Simulation summary

The band of the bend of CH bonded to two C and Hf (the 4th highest in wavenumber of 5 such; 2 modes per cell) at the reacting site after the step O-Hf(C5H5)(NMe2)(OH)* + H2O → O-Hf(C5H5)(OH)2* + HNMe2 (earlier: HfCp(NMe2)3 binds at O-H and loses NMe2 as HNMe2, then H2O replaces the grafted group's NMe2 with OH, releasing HNMe2) on α-cristobalite SiO2(101) with a single-silanol density of 4.9 nm⁻² (supercell cross-section 1.6 nm²) was studied in DFT (PBEsol) (remark: such values missed their lab check in r2SCAN+rVV10; the product may have lower forms), where its intensity-weighted band center in the harmonic approximation equals 880 1/cm.
Within rev-vdW-DF2, the band of the skeletal bend at N bonded to two C and two Ru (mixed with the motion of the slab's own bonds; the 3rd highest in wavenumber of 3 such; one mode per cell) at the reacting site after the step Ti(NMe2)4 → Ti(NMe2)3* + NMe2* on (2×2)-O/Ru(0001), 0.25 ML in hcp hollow sites (supercell cross-section 1.0 nm²) (remark: such values missed their lab check in r2SCAN+rVV10; the product may have lower forms) is found to have a harm. freq. of 306 1/cm.
The band of the umbrella of CH3 bonded to C (4 modes per cell) at the reacting site after the step Si-H* + Ir(acac)3 → Si-Ir(acac)2* + Hacac on Si(100)-(2×1) with the dangling bond of each dimer atom saturated by H (supercell cross-section 1.2 nm²) was studied in r²SCAN+rVV10 (remark: the product may have lower forms), where its intensity-weighted band center in the harmonic approximation equals 1374 1/cm.
Within rev-vdW-DF2, the band of the antisymmetric Ru-C stretch of C bonded to O and Ru (mixed with the skeletal bend at Ru bonded to six C and O; one mode per cell) at the reacting site after the step Ru(chd)(CO)3 → Ru(chd)(CO)2* + CO (chd = 1,3-cyclohexadiene) on hydroxylated α-Al2O3(0001) slab bearing 15.3 bridging OH per square nanometer of surface (supercell cross-section 1.4 nm²) (remark: such values missed their lab check in r2SCAN+rVV10; the product may have lower forms) is found to have a harm. freq. of 482 1/cm.